Compound  Space group  System  experiment  Functional  Remark  Formation energy [eV/atom]
CdZn$_2$Te$_3$  No. 8  Cm site ordering, fraction of unlike pairs = 44%  -  PBE  -  -0.44
Mo$_2$SSe$_2$Te  No. 156  -  -  rev-vdW-DF2  -  -0.59
Ge2Al2S5  -  sheet  -  PBEsol  -  -0.69
LaNbN$_2$Br$_2$  No. 25  -  -  PET-OMat-S (machine-learned potential)  doubtful: it includes the strain energy of another functional's geometry  -1.32
AgCu$_2$Al  No. 156  -  -  PW91  doubtful: it includes the strain energy of another functional's geometry  -0.06
AuAlSSe  No. 31  -  -  PBEsol  -  -0.41
Bi$_2$O$_3$  No. 132  -  Bi2O3 (P21/c): formation enthalpy = -573.9 kJ/mol  PBEsol  -  -1.15
CoCuGe$_2$  No. 31  -  -  PBE  -  -0.05